First-principles data

| Compound | Space group | Case | Method | Result |
|---|---|---|---|---|
| LaMg2InSn | I4mm | 119Sn Mössbauer spectrum | r2SCAN | Sn IS vs. CaSnO3 or SnO2 1.85 mm/s; Sn quadrupole splitting -0.87 mm/s; EFG Vzz (Sn) 10.5 ×10²¹ V/m²; asymmetry parameter η of the Sn EFG tensor 0.00 |
| Ga4SnSr2Zn3 | #115 | 119Sn Mössbauer spectroscopy | r2SCAN | Sn IS vs. CaSnO3 or SnO2 1.95 mm/s; Sn quadrupole splitting 0.81 mm/s; EFG Vzz (Sn) -9.82 ×10²¹ V/m²; asymmetry parameter η of the Sn EFG tensor 0.00 |
| CuNiS4Sn | #74 | 119Sn Mössbauer spectroscopy | r2SCAN | Sn IS vs. CaSnO3 or SnO2 1.28 mm/s; Sn quadrupole splitting 0.40 mm/s; EFG Vzz (Sn) -4.79 ×10²¹ V/m²; asymmetry parameter η of the Sn EFG tensor 0.05 |
| C5H4NO3PSn | #14 | 119Sn Mössbauer spectroscopy | r2SCAN+rVV10 | Sn IS vs. CaSnO3 or SnO2 3.05 mm/s; Sn quadrupole splitting 1.97 mm/s; EFG Vzz (Sn) -23.8 ×10²¹ V/m²; asymmetry parameter η of the Sn EFG tensor 0.08 |
| Br8CeNaSn2 | #10 | 119Sn Mössbauer spectroscopy | r2SCAN | Sn IS vs. CaSnO3 or SnO2 4.21 mm/s; Sn quadrupole splitting 0.30 mm/s; EFG Vzz (Sn) -3.48 ×10²¹ V/m²; asymmetry parameter η of the Sn EFG tensor 0.58 |
| MnAu6Sn | C2/m | 119Sn Mössbauer spectrum | r2SCAN | Sn IS vs. CaSnO3 or SnO2 2.26 mm/s; Sn quadrupole splitting -0.39 mm/s; EFG Vzz (Sn) 4.61 ×10²¹ V/m²; asymmetry parameter η of the Sn EFG tensor 0.36 |
| SnY2Zn2 | #127 | 119Sn Mössbauer spectroscopy | r2SCAN | Sn IS vs. CaSnO3 or SnO2 1.67 mm/s; Sn quadrupole splitting 0.68 mm/s; EFG Vzz (Sn) -8.22 ×10²¹ V/m²; asymmetry parameter η of the Sn EFG tensor 0.00 |
| Ca3S4Sn | #123 | 119Sn Mössbauer spectroscopy | r2SCAN | Sn IS vs. CaSnO3 or SnO2 3.92 mm/s; Sn quadrupole splitting -0.48 mm/s; EFG Vzz (Sn) 5.80 ×10²¹ V/m²; asymmetry parameter η of the Sn EFG tensor 0.00 |
| BaCaSnZn | #216 | 119Sn Mössbauer spectroscopy | r2SCAN | Sn IS vs. CaSnO3 or SnO2 2.06 mm/s; Sn quadrupole splitting 0.00 mm/s |
| Ba2SnTe5Zn | #36 | 119Sn Mössbauer spectroscopy | r2SCAN+rVV10 | Sn IS vs. CaSnO3 or SnO2 2.40 mm/s; Sn quadrupole splitting 0.10 mm/s |
| BaCl8H2Sn | #2 | 119Sn Mössbauer spectroscopy | r2SCAN+rVV10 | Sn IS vs. CaSnO3 or SnO2 0.69 mm/s; Sn quadrupole splitting -0.62 mm/s; EFG Vzz (Sn) 6.83 ×10²¹ V/m²; asymmetry parameter η of the Sn EFG tensor 0.77 |
| Ba3Pd7Sn2 | #166 | 119Sn Mössbauer spectroscopy | r2SCAN | Sn IS vs. CaSnO3 or SnO2 1.81 mm/s; Sn quadrupole splitting 1.00 mm/s; EFG Vzz (Sn) -12.1 ×10²¹ V/m²; asymmetry parameter η of the Sn EFG tensor 0.00 |
| TiFeIrSn | F-43m | 119Sn Mössbauer spectrum | r2SCAN | Sn IS vs. CaSnO3 or SnO2 1.12 mm/s; Sn quadrupole splitting -0.08 mm/s; EFG Vzz (Sn) 0.95 ×10²¹ V/m²; asymmetry parameter η of the Sn EFG tensor 0.00 |
| Br8In2SnU | #2 | 119Sn Mössbauer spectroscopy | r2SCAN | Sn IS vs. CaSnO3 or SnO2 4.18 mm/s; Sn quadrupole splitting 0.66 mm/s; EFG Vzz (Sn) -7.81 ×10²¹ V/m²; asymmetry parameter η of the Sn EFG tensor 0.39 |
| MnO6RhSn | #102 | 119Sn Mössbauer spectroscopy | r2SCAN | Sn IS vs. CaSnO3 or SnO2 0.17 mm/s; Sn quadrupole splitting -0.51 mm/s; EFG Vzz (Sn) 5.96 ×10²¹ V/m²; asymmetry parameter η of the Sn EFG tensor 0.50 |
| InRh4SnZn2 | #123 | 119Sn Mössbauer spectroscopy | r2SCAN | Sn IS vs. CaSnO3 or SnO2 1.25 mm/s; Sn quadrupole splitting -0.04 mm/s; EFG Vzz (Sn) 0.42 ×10²¹ V/m²; asymmetry parameter η of the Sn EFG tensor 0.00 |
| Pt2Se3Sn | #164 | 119Sn Mössbauer spectroscopy | r2SCAN | Sn IS vs. CaSnO3 or SnO2 2.90 mm/s; Sn quadrupole splitting 0.50 mm/s; EFG Vzz (Sn) -6.02 ×10²¹ V/m²; asymmetry parameter η of the Sn EFG tensor 0.00 |
| Ir2RhSnY3Zn2 | #38 | 119Sn Mössbauer spectroscopy | r2SCAN | Sn IS vs. CaSnO3 or SnO2 1.71 mm/s; Sn quadrupole splitting -0.17 mm/s; EFG Vzz (Sn) 2.00 ×10²¹ V/m²; asymmetry parameter η of the Sn EFG tensor 0.30 |
| In15SnO24 | R-3 | 119Sn Mössbauer spectrum | r2SCAN | Sn IS vs. CaSnO3 or SnO2 0.37 mm/s; Sn quadrupole splitting -0.60 mm/s; EFG Vzz (Sn) 7.29 ×10²¹ V/m²; asymmetry parameter η of the Sn EFG tensor 0.00 |
| La3Sb2Sn | #71 | 119Sn Mössbauer spectroscopy | r2SCAN+rVV10 | Sn IS vs. CaSnO3 or SnO2 2.15 mm/s; Sn quadrupole splitting -0.89 mm/s; EFG Vzz (Sn) 9.78 ×10²¹ V/m²; asymmetry parameter η of the Sn EFG tensor 0.81 |
| BaSn2Te4 | I422 | 119Sn Mössbauer spectrum | r2SCAN+rVV10 | Sn IS vs. CaSnO3 or SnO2 2.90 mm/s; Sn quadrupole splitting 0.26 mm/s; EFG Vzz (Sn) -3.10 ×10²¹ V/m²; asymmetry parameter η of the Sn EFG tensor 0.33 |
| SnSbSe3 | R3m | 119Sn Mössbauer spectrum | r2SCAN+rVV10 | Sn IS vs. CaSnO3 or SnO2 2.73 mm/s; Sn quadrupole splitting 0.01 mm/s; EFG Vzz (Sn) -0.153 ×10²¹ V/m²; asymmetry parameter η of the Sn EFG tensor 0.00 |
| Al5Ba2Ca3Sn | #187 | 119Sn Mössbauer spectroscopy | r2SCAN | Sn IS vs. CaSnO3 or SnO2 1.88 mm/s; Sn quadrupole splitting -0.76 mm/s; EFG Vzz (Sn) 9.15 ×10²¹ V/m²; asymmetry parameter η of the Sn EFG tensor 0.00 |
| Au2SnZn | #59 | 119Sn Mössbauer spectroscopy | r2SCAN | Sn IS vs. CaSnO3 or SnO2 2.37 mm/s; Sn quadrupole splitting -0.68 mm/s; EFG Vzz (Sn) 8.17 ×10²¹ V/m²; asymmetry parameter η of the Sn EFG tensor 0.15 |
| SrAg4Sn | F-43m | 119Sn Mössbauer spectrum | r2SCAN | Sn IS vs. CaSnO3 or SnO2 2.16 mm/s; Sn quadrupole splitting 0.00 mm/s |
| LaSnS3 | Pnma | 119Sn Mössbauer spectrum | r2SCAN | Sn IS vs. CaSnO3 or SnO2 2.71 mm/s; Sn quadrupole splitting 0.54 mm/s; EFG Vzz (Sn) -6.31 ×10²¹ V/m²; asymmetry parameter η of the Sn EFG tensor 0.47 |
| Ag2LaSiSn | #107 | 119Sn Mössbauer spectroscopy | r2SCAN | Sn IS vs. CaSnO3 or SnO2 1.75 mm/s; Sn quadrupole splitting -0.55 mm/s; EFG Vzz (Sn) 6.60 ×10²¹ V/m²; asymmetry parameter η of the Sn EFG tensor 0.00 |
| L21 Fe2SnTi | - | 119Sn Mössbauer spectroscopy | r2SCAN | Sn IS vs. CaSnO3 or SnO2 1.23 mm/s; Sn quadrupole splitting -0.09 mm/s; EFG Vzz (Sn) 1.05 ×10²¹ V/m²; asymmetry parameter η of the Sn EFG tensor 0.00 |
| Co2La2Sn | #65 | 119Sn Mössbauer spectroscopy | r2SCAN | Sn IS vs. CaSnO3 or SnO2 1.98 mm/s; Sn quadrupole splitting -0.87 mm/s; EFG Vzz (Sn) 10.3 ×10²¹ V/m²; asymmetry parameter η of the Sn EFG tensor 0.35 |
| manganese metastannate | #15 | 119Sn Mössbauer spectroscopy | r2SCAN | Sn IS vs. CaSnO3 or SnO2 0.27 mm/s; Sn quadrupole splitting -0.76 mm/s; EFG Vzz (Sn) 8.47 ×10²¹ V/m²; asymmetry parameter η of the Sn EFG tensor 0.73 |
| Nb14MoSn | P4/mmm | 119Sn Mössbauer spectrum | r2SCAN | Sn IS vs. CaSnO3 or SnO2 1.43 mm/s; Sn quadrupole splitting 0.02 mm/s; EFG Vzz (Sn) -0.26 ×10²¹ V/m²; asymmetry parameter η of the Sn EFG tensor 0.00 |
| lanthanum tristannide | #194 | 119Sn Mössbauer spectroscopy | r2SCAN | Sn IS vs. CaSnO3 or SnO2 2.44 mm/s; Sn quadrupole splitting 0.90 mm/s; EFG Vzz (Sn) -10.7 ×10²¹ V/m²; asymmetry parameter η of the Sn EFG tensor 0.29 |